Simulation summary

We ran r²SCAN on r²SCAN+rVV10 geometries on a surface Ta atom (bonded to 10 Ta, and to O and C of the adsorbate; 0.1 Å above the adsorbate-free surface's top heavy atom; one of 5 alike) beside reacted W(CO)6 (split into C5O5W (on Ta) and CO (on Ta)) on bare Ta(110) (coverage 0.81 per nm²) (remark: other products may be lower) and found that its Bader charge of Ta (ground state) is 0.31 e, its Bader charge of Ta (with the core hole, counting its charge) is -0.41 e and its range of the initial-state Ta 4f7/2 shifts over the like atoms (highest less lowest) is 0.40 eV.